First-principles data

NaZrSe2 (R-3m); DFT-HSE06; total magnetic moment per atom: 0.00 μ_B/atom
Fe2WO6 (P42/mmc); DFT-PBE; total magnetic moment per atom: 0.00 μ_B/atom
Li2Mg(CO3)2 (C2/m); DFT-HSE06; total magnetic moment per atom: 0.00 μ_B/atom
BaMg2As2 (I4/mmm); DFT-r2SCAN; total magnetic moment per atom: 0.00 μ_B/atom
Y2WO6 (I-42m); DFT-PBE; total magnetic moment per atom: 0.00 μ_B/atom
HgWO4 (I41/a); r²SCANh; total magnetic moment per atom: 0.00 μ_B/atom
FeSeI (Cc); DFT-r2SCAN; total magnetic moment per atom: 0.00 μ_B/atom
Cs5Na4Ce3F18 (Cm); r²SCAN+U (remark: the magnetic order is undecided); total magnetic moment per atom: 0.10 μ_B/atom
Rh3Be5 (I4/mmm); DFT-PBE; total magnetic moment per atom: 0.00 μ_B/atom
BaAgP (P-6m2); DFT-r2SCAN; total magnetic moment per atom: 0.00 μ_B/atom
Pa3Sn4 (I-43d); DFT-PBEsol; total magnetic moment per atom: 0.00 μ_B/atom
CaCo2P2 (I4/mmm); DFT-r2SCAN; total magnetic moment per atom: 0.28 μ_B/atom
NaAuSb (P63mc); DFT-r2SCAN; total magnetic moment per atom: 0.00 μ_B/atom
Sr2PtH4 (I4/mmm); DFT-r2SCAN; total magnetic moment per atom: 0.00 μ_B/atom
CsNbF6 (P63/mmc); DFT-HSE06; total magnetic moment per atom: 0.00 μ_B/atom
Lu5IrTl2 (I4/mcm); DFT-r2SCAN (remark: the magnetic order is undecided); total magnetic moment per atom: 0.15 μ_B/atom
HfZrPd2 (Amm2); DFT-r2SCAN; total magnetic moment per atom: 0.00 μ_B/atom
Zr2NiAs (P21/m); DFT-r2SCAN; total magnetic moment per atom: 0.00 μ_B/atom
MnFe2O4 (Cmcm); DFT-HSE06; total magnetic moment per atom: 0.00 μ_B/atom; vs experimental value: MnFe2O4 (Fd-3m): saturation moment per atom 0.714 μB (extrapolated to 0 K)
K3Fe2Cl9 (Cm); r²SCAN+U+rVV10; total magnetic moment per atom: 0.00 μ_B/atom
Cs2PdBr4 (P42/mnm); r²SCAN+rVV10; total magnetic moment per atom: 0.00 μ_B/atom
Tl2Mn3Se4 (Cm); r²SCAN+rVV10; total magnetic moment per atom: 0.00 μ_B/atom
YCuS2 (R-3m); r²SCAN+rVV10; total magnetic moment per atom: 0.00 μ_B/atom
Na2CoP2O7 (P42/mnm); DFT-r2SCAN; total magnetic moment per atom: 0.00 μ_B/atom